amorphous SiO2 surface with 4.1 OH groups per square nanometer, reaction (O)2ZrCl2* + H2O → (O)2ZrCl(OH)* + HCl (co-reactant's ligand exchange; following O-H* + ZrCl4 → O-ZrCl3* + HCl and then O-H* + O-ZrCl3* → (O)2ZrCl2* + HCl; the grafted Zr is bonded to two O and one OH of the surface), computational cell spanning 1.45 nm^2
functional: HSE06-D3(BJ)//r²SCAN+rVV10 with a ωB97M-V cluster correction
remark: r2SCAN+rVV10 missed its lab check on barriers; one patch of a glass that a learned potential made
Ea (from the adsorbed state): 1.05 eV
ETS relative to the separated reactants: 0.00 eV
backward activation energy from the adsorbed product complex: 0.05 eV
largest energy rise from any state to any later state along the reaction coordinate, including product desorption: 1.47 eV

Ge(110) surface with its remaining dangling bonds terminated by H, reaction GeH3SiH3(g) → GeH2SiH3* + H* (dissociative adsorption) at two bonded surface atoms (bare Ge and bare Ge), 1.36 nm² simulation cell
functional: RPBE//r²SCAN+rVV10
remark: r2SCAN+rVV10 missed its lab check on barriers
activation barrier from the adsorbed state: 0.74 eV
transition state energy with respect to the isolated reactants: 0.96 eV
activation energy for the back reaction: 1.76 eV
overall barrier height, largest energy difference between any state and a later, higher one: 0.96 eV